DFT results

Crystal  Symmetry  System  Functional  Result
hafnium telluride (HfTe5)  No. 63  -  r²SCAN+D4  shear elastic modulus 12 GPa; Young modulus 30 GPa
2H-SiC  P63mc  Ta on Si's site  the study of a defect in HSE06 (on r²SCAN's structures)  donor ionisation energy EC − ED calculated with HSE06 0.75 eV; HSE06 defect acceptor level above the VBM 3.05 eV; distance of the deepest charge transition level from the closer band edge, calculated with HSE06 0.75 eV
Al15C8SbS8  No. 1  spin polarization neglected  r²SCANh  E_form -0.59 eV per atom
InO(OH)  Pmn21  gap: HSE06, wavelength: 589, thickness: 500  DFT (r2SCAN)  calculated EP at the smallest direct gap 1.26 eV
CdSiF6  No. 148  -  DFT (r2SCAN)  total magnetic moment per atom 0.00 μ_B/atom
ScTiAs2  P4/mmm  (001) surface  DFT (r2SCAN)  surface energy per unit area 0.70 J/m^2
La2Ir2In  C2/c  (11-3) surface  DFT (r2SCAN)  surface energy per unit area 1.01 J/m^2
titanium tin selenide (Ti4SnSe8)  No. 166  -  r²SCAN+rVV10  shear elastic modulus 29 GPa; Young modulus 70 GPa
ZrPt  Cmcm  -  r²SCAN+rVV10  crystal density 12.54 g/cm3; decomposition energy ΔEd (compound minus competing phases) -131 meV per atom; atomisation energy per atom 7.24 eV per atom; total DOS at the Fermi energy 0.37 per eV per atom
SrAuGa  Pnma  -  r²SCAN+rVV10  crystal density 8.48 g/cm3; decomposition energy ΔEd (compound minus competing phases) 22 meV per atom; atomisation energy per atom 3.62 eV per atom; total DOS at the Fermi energy 0.43 per eV per atom
Ga2SiTe  No. 122  -  HSE06 with spin-orbit coupling where it matters, averaged at 300 K, over all directions  HSE06 mean hole effective mass mh* 0.35 m₀
stannite-type ZnCu2GeTe4(0 0 1) slab  -  -  the study of adsorption in HSE06+D4 (starting from r²SCAN's structures)  HSE06-D4 Ead of S 0.70 eV